Calculated properties

| crystal | space group | case | theory | remark | result |
|---|---|---|---|---|---|
| Mn2ZrBC | Cmcm, No. 63 | - | r²SCAN+SOC | - | orbital moment per Zr atom (M ∥ a) -0.001 Bohr magnetons; orbital moment per Mn atom (M ∥ a) 0.006 Bohr magnetons; orbital moment μ_L of Zr for spins parallel to the c axis 0.002 Bohr magnetons; orbital moment μ_L of Mn for spins parallel to the c axis 0.006 Bohr magnetons |
| ZB GaAs | - | Mn_{Ga}, growth conditions most conducive to defect formation | r²SCAN with HSE06 band edges | - | formation energy (charge 0, Fermi level at VBM) 1.03 eV; formation energy (charge -1, Fermi level at VBM) 1.28 eV |
| AuPd2Y3 | P2_1/m, No. 11 | 197Au Mössbauer parameters | r²SCAN | - | ΔE_Q(Au) -2.09 mm/s; V_zz at the Au nucleus -18.3 ×10²¹ V/m²; asymmetry parameter η of the Au EFG tensor 0.68 |
| anatase TiO2 | - | O_{i} | r²SCAN with HSE06 band edges | further charges may be stable | FWHM at 300 K of the luminescence from electron capture by a centre of charge +3 0.73 eV |
| orthorhombic Si2N2O(100)/tetragonal RbAgO(101) interface | - | - | r²SCAN+rVV10 | - | work of separation W_sep 1.58 J/m²; interfacial dipole energy 1.69 eV |
| CuTe on AlGaAs2(001) | - | - | r²SCAN with HSE06 band edges | this method failed its lab check | n-SBH 0.77 eV; p-SBH 0.97 eV |
| rhombohedral Ni3Se2(01-12) contact to rhombohedral GeSb2Te4(0001) | - | - | r²SCAN+rVV10 with HSE06 band edges | this method failed a lab check: a barrier's change between two metals on one substrate | n-SBH 0.27 eV; p-SBH -0.14 eV |
| RhCoFeV | I-4m2, No. 119 | - | r²SCAN+SOC | - | orbital moment per Rh atom (M ∥ a) 0.026 Bohr magnetons |